Task: estimate the LAK on r2SCAN geometries result for an O atom (bonded to 1 In and 2 Zn at 1.87 to 2.02 Å) in a-InGaZnO$_4$ (low density, 5.24 g/cc) (defect-free quenched configuration #3) (remark: such values missed their lab check; a learned potential made the glass).
Answer: NQCC C_Q for ¹⁷O 4.78 MHz